Q: What does HSE06 on r2SCAN geometries give for an O atom (bonded to 1 In, 1 Ga and 1 Zn; 3.63 Å from the defect) at an O vacancy (charge 0; the missing O was bonded to 2 In and 2 Zn; nearest metals In at 1.4 Å, Zn at 1.8 Å, In at 2.4 Å, Zn at 2.8 Å and In at 3.8 Å) in amorphous InGaZnO4 (remark: such values missed their lab check; a learned potential made the glass)?
A: The ¹⁷O QCC (C_Q) is 5.01 MHz.